HCl adsorbed on fluorinated hexagonal La2O3(0001), with 15.0 F per nm² (molecular adsorbate, areal density 0.83 nm⁻²) was studied in r2SCAN+rVV10 (remark: one of several forms of this termination; the surface is metastable, as it has a lower form; at best metastable, as a reacted form is lower in r2SCAN+rVV10), where its energy cost of deforming the surface to its adsorbed geometry equals 0.05 eV, its adsorbate deformation energy equals 0.01 eV, its E_int between the deformed adsorbate and surface equals -0.49 eV, its non-local van der Waals contribution to the adsorption energy equals -0.11 eV, its ΔZPVE upon adsorption equals 0.05 eV and its highest harmonic vibrational frequency of the adsorbate equals 2678 1/cm. Within r2SCAN+SOC + Boltzmann transport with a constant mean free path, hexagonal Pt2Si3 [P6_3/mmc, No. 194] (r2SCAN-relaxed structure) (remark: the same calculation in r2SCAN missed its lab check) is found to have a single-band carrier concentration at 295 K from the absolute value of the mean R_H of 3.52 ×10²² cm⁻³ and a Hall mobility at 295 K divided by the mean free path in nm of 1.27 cm²/Vs. Within HSE06//r2SCAN+rVV10, the reaction H(surface) + HCl(g) → Cl(surface) + H2(g) on Si0.5Ge0.5(100)-(2×1), initially with one H on each dimer atom, in which 1.6 H per nm² have been swapped for Cl (1.23 nm² slab cell) (remark: r2SCAN+rVV10 missed its lab check on metals; one random arrangement of the alloy) is found to have an avg. reaction energy, zero to current coverage of -0.67 eV and a mean energy of reaction for raising the coverage from 0.8 per nm² to this value of -0.66 eV. the H-terminated Si(110) surface, one H atop each top Si atom, after Cl substitution of 2.4 H nm⁻² (1.25 nm² slab cell) was studied in r2SCAN+rVV10 (remark: from a provisional projection), where its initial-state average ICOHP of the back bonds to Si left unbroken, for surface Si that gains 1 added Cl neighbours equals -5.56 eV and its bond-averaged ICOHP for intact back bonds from surface Si with 1 added Cl to neighboring Si, after modification equals -5.56 eV. ZrO2 with the monoclinic P21/c structure, Gd acceptors on 6.25% of the cation sublattice, O-site vacancies (1.56%) providing charge compensation (+3% biaxial strain relative to the polar phase's (111) plane, lowest-energy orientation for this phase, one Zr30Gd2O63 SQS cell) was studied in DFT-PBEsol (remark: not checked against measurements), where its shortest cell edge in the pseudocubic setting equals 5.023 Å, its pseudocubic lattice parameter b_pc, with a_pc ≤ b_pc ≤ c_pc equals 5.172 Å and its longest edge of the pseudocubic cell equals 5.364 Å. Within r2SCAN+rVV10//rev-vdW-DF2, TiBr4 adsorbed on Si-terminated TiSi(210) (axes b < c < a) (remark: the same calculation in rev-vdW-DF2 missed its lab check) is found to have an E_ad (negative = bound) of -2.50 eV and a formation energy, ΔE_form, using solid Ti, HBr gas and H2 gas as references of -7.67 eV. Within RPBE//r2SCAN+rVV10, the reaction H(g) → H(surface) on initially clean Ni(100) after adsorption of 8.3 H atoms per nm² (0.96 nm² slab cell) (remark: r2SCAN+rVV10 missed its lab check; its electronic state is in doubt) is found to have an avg. reaction energy, zero to current coverage of -2.66 eV. Within optB88-vdW on rev-vdW-DF2 geometries, an ordered monolayer of the phosphonic acid C2H7O3P (R-PO(OH)2 → RPO3H* + ½ H2, R = ethyl) on adsorbate-free Co(0001) surface (surface density 3.81 molecules per nm², 1 in each cell) (remark: this kind of calculation missed its lab check; such changes were mostly too negative; noisy by about 0.05 eV) is found to have a change in work function after coating (Δφ) of -1.51 eV. Within optB88-vdW//rev-vdW-DF2, CH2C adsorbed on Hf/N-terminated HfN(100) (remark: the same calculation in rev-vdW-DF2 missed its lab check; the program warned about an electronic state) is found to have a formation energy w.r.t. CH4(g) + H2(g) of 2.88 eV. Within DFT-HSE06, polar orthorhombic Hf0.5Zr0.5O2 doped with 6.25% Sc (cation-site basis) with both compensating (1.56%) and uncompensated (3.12%) vacancies on the O sites (zero pressure, one Hf15Zr15Sc2O61 SQS) (remark: not checked against measurements) is found to have an a-axis lattice parameter of 5.246 Å, a lattice parameter b of 5.043 Å and a c-axis length of 5.069 Å. Within harmonic transition-state theory on rev-vdW-DF2, the reaction CH3N(CH2)CH3* → CH3N(CH)CH3* + H* on Al-terminated Al3Ti(110) (remark: this method missed its lab check on barriers) is found to have a log10 k_f(200 °C) in s⁻¹ of 4.5, a log10 k_f(300 °C) in s⁻¹ of 6.0, a log10 k_f(400 °C) in s⁻¹ of 7.1 and a log10 of the reverse reaction rate per site in s⁻¹ at unit coverages and 300 °C of 10.1. Within r2SCAN ΔSCF on r2SCAN+rVV10 geometries, an Al atom (bonded to 3 Cl, and to O of the surface) of intact adsorbed AlCl3 on α-quartz SiO2(0001) with a geminal silanol density of 9.7 nm⁻² (adsorbed at a surface density of 0.70 × 10¹⁴ per cm²) (remark: not checked against measurements) is found to have an aluminum 2p3/2 core-electron binding energy shift (ΔCEBE) from Al bonded to 3 Cl in gaseous AlCl3 of -1.79 eV, an Al 2p3/2 initial-state shift vs. Al bound to 3 Cl in AlCl3(g) of -1.01 eV and a final-state relaxation contribution to the Al 2p3/2 chemical shift from aluminum bonded to 3 chlorine atoms in the free AlCl3 molecule of -0.78 eV.